1. Ga4Pd3NiLa2 [#115]: DFT (r2SCAN) (remark: elastically unstable) elastic constant (C11) 157 GPa, elastic constant (C12) 70.0 GPa, elastic constant (C13) 94.0 GPa, elastic constant (C33) 136 GPa, elastic constant (C44) 5.4 GPa, elastic constant (C66) -1.0 GPa
2. VNb2C2 [#12]: DFT (r2SCAN) elastic constant (C11) 474 GPa, elastic constant (C12) 87.4 GPa, elastic constant (C13) 146 GPa, elastic constant (C22) 547 GPa, elastic constant (C23) 122 GPa, elastic constant (C33) 390 GPa